First-principles data

r²SCAN+D3(BJ) predicts that trigonal Mo3ReS7Te in P3m1, No. 156 has a lattice constant a of 3.182 Å and a lattice constant c of 25.32 Å.

PBE+D3(BJ) predicts that N on the Se site (N_Se) (site 4 of 4) in monoclinic Hf2ZrS2Se4 in Cm, No. 8 (1 in 12) has a substitution energy of 0.75 eV.

DFT-PBEsol predicts that a neutral vacant Bi site (Va_Bi) (site 2 of 2) in rhombohedral ScBi2AlO6 in R3, No. 146 (30-atom cell) has a mean outward shift of the defect site's first shell of neighbours of 0.138 Å and a largest shift of a host atom of 0.408 Å.

DFT (LDA) gives the (100) surface of GeSc2S4 in I-4m2 (7.8 Å film) an ionization energy of 4.78 eV.

DFT-PBEsol gives a neutral Ti vacancy in HfTiN2 in P4/mmm (32-atom cell) a mean outward shift of the defect site's first shell of neighbours of 0.091 Å and a largest shift of a host atom of 0.095 Å.

DFT-PBE predicts that rhombohedral yttrium oxyfluoride (0001) (12.5 Å film) has an electron affinity of 1.55 eV.

DFT-PBE gives monoclinic ScGa2Al3N6 in C2/m, No. 12 a calculated band gap of 2.92 eV.

DFT-PBE gives W on the Ti site (W_Ti) (next to 4 C and 2 N) in tetragonal Ti2CN in P4/mmm, No. 123 (1 in 16) a lattice constant a of 3.035 Å, a lattice constant c of 4.291 Å, a mean distance from the doped site to its 6 nearest neighbours of 2.157 Å and a change in volume per atom of 0.211 %.